Calculated properties

## tetragonal N<sub>3</sub>Ta<sub>4</sub> (#139), potassium on the tantalum site (K<sub>Ta</sub>), NaCl-type lattice with ordered vacancies, most favourable of the nonequivalent sites
DFT-r2SCAN results
remark: not checked against measurements; the ideal crystal is unstable in this method
defect formation energy of dissolved K, chemical potentials fixed by bulk K and bulk Ta: 3.44 eV

## luzonite-type AlAs<sub>4</sub>Ga<sub>3</sub>, interstitial titanium (Ti<sub>i</sub>), alloy with ordered site occupancies
DFT-HSE06 results
remark: a lower state may be missing; this method missed its lab check on levels
E<sub>ZPL</sub> (electron capture, initial charge +2): 1.05 eV
lattice relaxation energy for electron capture by the +2 charge state: 0.12 eV
mean phonon energy E<sub>ph</sub> for capture of an electron by the +2 charge state: 27 meV
lower limit of the Huang-Rhys parameter for electron capture at q = +2: 4.5
classical barrier height E<sub>b</sub> for radiationless electron capture at defect charge +2: 1.74 eV
PL band maximum ħω_max for radiative capture of a CBM electron in charge state +2: 0.92 eV

## non-crystalline In–Ga–Zn oxide with [In]:[Ga]:[Zn] = 2:3:1, Ga atom (neighbours O at 1.83, 1.84 and 1.88 Å; H at 1.62 Å; nearest metal Ga at 3.02 Å; 1.62 Å from the defect) at an O vacancy holding one H (charge +1; as H on metal; the missing O was bonded to 1 In and 2 Ga; nearest metals Ga at 1.8 Å, In at 1.9 Å, Ga at 2.8 Å, Ga at 3.3 Å and Ga at 3.4 Å)
HSE06 on r2SCAN geometries results
remark: such values missed their lab check; a learned potential made the glass
gallium-71 quadrupolar coupling C_Q: 11.2 MHz
electric field gradient asymmetry parameter: 0.16

## bare α-Al2O3(0001), surface Al atom (bonded to 3 O, and to F of the adsorbate; 0.3 Å above the adsorbate-free surface's top heavy atom; one of 3 alike) beside the adsorbed product of the step WF5* → WF4* + F* (earlier: WF6 dissociates at its bond to F), coverage 0.73 per nm²
PBEsol ΔSCF on r2SCAN+rVV10 geometries results
remark: its lab check passed, but had no case like this; its calibration, in a metal, may not carry over; the product may have lower forms
Al 2p3/2 binding energy (referenced to the vacuum level of the adsorbate-free surface, calibrated to one measured line): 79.26 eV

## SiH<sub>3</sub>N(CH<sub>3</sub>)<sub>2</sub>* → SiH<sub>2</sub>N(CH<sub>3</sub>)<sub>2</sub>* + H* step on Ni-terminated δ-Ni<sub>2</sub>Si(100), indexed with b < a < c, at an Si precoverage of 13.4 nm⁻², supercell area of 1.05 nm²
optB88-vdW//rev-vdW-DF2 results
remark: the same calculation in rev-vdW-DF2 missed its lab check on clean surfaces' barriers; the surface itself rearranges; it binds differently on the clean surface
ΔΔE_TS (covered − clean, each vs. gas phase): 1.59 eV

## otherwise hydrogen-covered InN(0001) surface, reaction N2H4(g) + CH3* → N2H3* + CH4(g) (exchange with a surface group; the molecule's H atom bonds to the surface group's C atom, and the rest of the molecule stays on the surface) at a surface In atom, H coverage of 3/4 monolayer, adjacent In-H group, surface supercell of 1.30 nm²
transition-state theory on r2SCAN+rVV10 results
remark: not checked against measurements
log10 of the rate in s⁻¹ per unoccupied site for gas-phase reactant at 1 Torr crossing the barrier at 550 °C: 3.3
log10 of the rate in s⁻¹ per unoccupied site for gas-phase reactant at 1 Torr crossing the barrier at 700 °C: 3.0
common logarithm of the rate constant in s⁻¹ for the adsorbed reactant to cross the barrier at 400 °C: 3.5
common logarithm of the rate constant in s⁻¹ for the adsorbed reactant to cross the barrier at 550 °C: 5.1
common logarithm of the rate constant in s⁻¹ for the adsorbed reactant to cross the barrier at 700 °C: 6.3

## (100) surface of Si<sub>0.5</sub>Ge<sub>0.5</sub> with each dimer capped by OH at silicon and H at germanium, the groups alternating sides along the row, surface O atom (bonded to Si, and to Al of the adsorbate; level with the adsorbate-free surface's top heavy atom) beside the adsorbed product of the step O-H* + AlMe3 → O-AlMe2* + CH4, adsorption density 0.82 nm⁻²
r2SCAN+rVV10 results
remark: one random arrangement of the alloy; the product may have lower forms
length of the O–Si bond: 1.62 Å
surface–adsorbate O–Al bond length: 1.71 Å

## hydroxylated α-cristobalite SiO<sub>2</sub>(101) (single silanols, 4.9 OH/nm²), band of the antisymmetric deformation of CH3 bonded to C (2 modes per cell) at the reacting site after the step O-H* + Hf(MeCp)2Me(OMe) → O-Hf(MeCp)Me(OMe)* + MeCpH, 1.6 nm² surface cell
rev-vdW-DF2 results
remark: such values missed their lab check in r2SCAN+rVV10; the product may have lower forms
ω<sub>harm</sub> (intensity-weighted mean): 1441 1/cm

## monoclinic HfO<sub>2</sub>, strontium-tungsten pair (Sr<sub>Hf</sub>–W<sub>Hf</sub>), charge -2, spin 1, about C1 symmetry, nucleus: Hf with 7 O at 2.04 to 2.24 Å, 3.39 Å from the atom with the most spin
DFT-HSE06 results
site spin magnetisation (Voronoi-cell integration): 0.006 electrons
d contribution to the site's PAW-sphere spin magnetisation: 0.005 electrons

## Al_Zr point defect close to the interface of amorphous ZrO<sub>2</sub> on amorphous Al<sub>2</sub>O<sub>3</sub>, interface 1, depth 1.3 Å into a-ZrO<sub>2</sub>, 7 oxygen neighbors
TASK results
remark: one site in one model; shallow levels aren't counted
equilibrium charge state for E<sub>F</sub> = E<sub>VBM</sub> of a-ZrO<sub>2</sub>: 2 e
stable defect charge for the Fermi level at the bottom of the conduction band of amorphous ZrO<sub>2</sub>: -1 e

## wurtzite-type AlN(0001) layer contacted on both sides by grounded HfN(110) electrodes, 8 cation planes thick, rock-salt HfN strained to fit the film, abrupt single-domain model, at the interface that the polarization points toward
r2SCAN+rVV10 results
remark: not checked against measurements; the film reconstructed here
areal density of Al(film)–N(electrode) contacts: 4.8 per nm²
minimum Al(film)–N(electrode) interatomic distance d<sub>min</sub>: 1.92 Å
⟨d⟩ of Al(film)–N(electrode) contacts: 1.97 Å
areal density of N(film)–Hf(electrode) contacts: 4.8 per nm²
minimum N(film)–Hf(electrode) interatomic distance d<sub>min</sub>: 2.31 Å
⟨d⟩ of N(film)–Hf(electrode) contacts: 2.61 Å

## a-InGaO (In:Ga = 1:5), O atom (bonded to 3 Ga; 3.35 Å from the defect) at interstitial H (charge +1; as a hydroxyl; nearest metals Ga at 2.3 Å, Ga at 2.5 Å, In at 2.8 Å, Ga at 2.8 Å and In at 3.3 Å)
DFT-r2SCAN results
remark: not checked against measurements; a learned potential made the glass; includes a lasting rearrangement of the glass; without the cell's charged background, about 0.2 eV higher per unit of positive charge; with the core hole its sign may differ
initial-state contribution to the O 1s binding energy shift from the average over O atoms in the defect-free film: -0.39 eV
initial-state O 1s core-level shift (CLS) from the same atom's binding energy in the pristine structure: -0.05 eV

## the gas-phase dissociative ionization e⁻ + SiMe3(OAc) → SiMe2(OAc) + CH3⁺ + 2 e⁻
CCSD(T)//ωB97X-D3(BJ) results
remark: not checked against measurements
thermochemical threshold E<sub>th</sub>(0 K): 13.73 eV

## osmium–iridium neutral-atom pair in isolation, lowest-energy state found, with respect to the isolated atoms
scalar-relativistic PBE0 results
remark: not checked against measurements; lacks spin-orbit coupling, which matters here
potential energy of interaction with the atoms 1.8 Å apart: 0.218 eV
potential energy of interaction with the atoms 2 Å apart: -2.911 eV

## non-crystalline In–Ga–Zn oxide with [In]:[Ga]:[Zn] = 1:4:1, Ga atom (bonded to 5 O; to 6 O without the defect; 3.14 Å from the defect) at interstitial H (charge +1; as a hydroxyl; nearest metals Ga at 2.3 Å, Ga at 2.4 Å, Ga at 2.7 Å, Ga at 3.0 Å and Ga at 3.0 Å)
DFT-r2SCAN results
remark: not checked against measurements; a learned potential made the glass; without the cell's charged background, about 0.2 eV higher per unit of positive charge; with the core hole its sign may differ
initial-state contribution to the Ga 1s binding energy shift from the average over Ga atoms in the defect-free film: 0.03 eV
initial-state Ga 1s core-level shift (CLS) from the same atom's binding energy in the pristine structure: 0.05 eV

## TiN(001)/a-Ta<sub>2</sub>O<sub>5</sub>/TiN(001) stack with 5.2 extra O atoms per nm², Ta atom (bonded to 5 O at 1.83 to 2.14 Å; 2.4 Å from the defect's centre; 3.3 Å into the amorphous Ta2O5 from the electrode's outer plane) at an O vacancy (1.9 Å into the amorphous Ta2O5 from the electrode's outer plane) in a stack
r2SCAN ΔSCF results
remark: atoms' shifts narrowly missed their lab check; one small model of the interface; a lower structure may be missing; a final state screened by an electron from the metal, up to 1 eV under the poorly screened one
Ta 4f core-level shift relative to the same atom in the defect-free structure: 0.07 eV